Simulation summary

HfTiS3Se (space group P-1), Y substituting for Hf (site 1 of 2), 1 in 4 | HSE06+D3(BJ) | theoretical maximum gap around the Fermi energy 0.471 eV | theoretical energy gap between occupied and unoccupied states 0.000 eV
Ga3Zn4CuLa2 (space group P-4m2), neutral gallium vacancy (5-fold site), 30-atom cell | DFT-HSE06 | density of states N(E) averaged over approximately EF ± 0.4 eV 0.406 states/eV per atom
GaAlNAs (space group Pmn21) | r2SCAN+D4 | average volume per atom 15.4 Å^3/atom
Sn3S4Se2 (space group P3m1) | r2SCAN+D3(BJ)-ATM | theoretical maximum gap around the Fermi energy 1.195 eV | theoretical energy gap between occupied and unoccupied states 1.195 eV
Pb7Ge5O16 (space group Pm) | DFT-r2SCAN | average distance from Pb to its 3 nearest neighbors 2.238 Å | average distance from Ge to its 3 nearest neighbors 1.953 Å
Zr2Te (space group C2/m), neutral tellurium vacancy (site 2 of 2), 36-atom cell | DFT-r2SCAN | avg. 1NN radial relaxation around the defect (+ outward, − inward) -0.018 Å | max. displacement of host atoms 0.137 Å
MoLiS2 (space group P-1), neutral molybdenum antisite on the lithium site (site 1 of 2), 32-atom cell, from the pure elements | MACE-MPA-0 (machine-learned potential) | E_f 2.95 eV
InCuPdHf (space group F-43m), (110) surface, 11.3 Å film | DFT-r2SCAN | average nearest-neighbour interatomic distance 2.748 Å | film thickness (nucleus to nucleus) 9.298 Å | separation of the closest pair of atoms 2.708 Å
Ca3Ag2Ga (space group P4/mmm) | PET-OMAD-S (machine-learned potential) | single-crystal elastic constant C44 28.37 GPa | Poisson's ratio from the Hill-averaged bulk and shear moduli 0.280
ordered Si0.5Ge0.5 (space group Cm), (010) surface, 3.9 Å film, hydrogen-capped | HSE06@PBE | theoretical bandgap 2.80 eV; vs experiment: Si0.5Ge0.5 (alloy, amorphous): optical gap = 1.45 eV (film, hydrogenated a-Si,Ge:H, about 50 at.% Ge, glow discharge, Tauc plot)
TaCaN2 (space group R-3m), (10-10) surface, 5.4 Å film | r2SCAN+SOC | electron work function 3.74 eV
InSb3S2Te4 (space group P1), neutral antimony vacancy (site 2 of 3), 30-atom cell | MVS | theoretical maximum gap around the Fermi energy 0.589 eV | theoretical energy gap between occupied and unoccupied states 0.000 eV